Simulation summary

With MGGAC, we obtain for BaPdO3 (barium palladium oxide) (P6_3mc) a theoretical minimum direct energy gap of 2.520 eV.
Calculations on In3GaSb4 (indium gallium antimonide) (P4/mmm) with MS-B86bl yield a formation energy from the elements of 0.0 eV per atom.
Calculations on intermetallic HfIrCu (Cmcm) with HSE06 yield a theoretical energy band gap of 0.0 eV.
With r2SCAN, we obtain for Y2IrPd3 (R-3m) (at 4 GPa) an atomic volume of 18 Å3/atom.
With PBEsol, we obtain for intermetallic WPt4Cu3 (I4/mmm) a lowest optical phonon frequency at Γ (imaginary shown as negative) of 74.41 cm-1.
With optB88-vdW, we obtain for Sn3Se2Te (P-3m1) a Voigt–Reuss–Hill shear modulus of 27.90 GPa, a Young's modulus E in the Hill approximation of 69.61 GPa, an isotropic Poisson ratio (VRH) of 0.247, a longitudinal sound speed in the polycrystalline material of 3.771 km/s, an isotropic aggregate V_S of 2.184 km/s and a Debye temperature (elastic) of 231.3 K.
Calculations on intermetallic ZrTa2Al4 (I4/mmm) with AM05 yield an atomic volume of 17 Å3/atom.
Calculations on Hf2O3 (C2/m) with r2SCAN yield an atomic volume of 13 Å3/atom.